- Nb2Mo3S7Se3 (Cm), sheet, 1 layer: optB88-vdW (remark: doubtful) electron affinity 6.01 eV
- Hf4MnRh3(1 1 0) surface (P4/mmm), t_film = 9.1 Å: r2SCAN meta-GGA surface energy 1.92 J/m²
- Mo2Si3C5(0 1 0) surface (Imm2), t_film = 7.6 Å: HSE12s computed band gap 0.00 eV
- SnNi2Se3 (P-3m1): r2SCAN-L (remark: doubtful: it includes the strain energy of another functional's geometry) formation energy -0.33 eV per atom